DFT results

Crystal  Space group  Method  Electron effective mass [mₑ]
Sc3Al2N5  Immm  DFT-PBE  0.33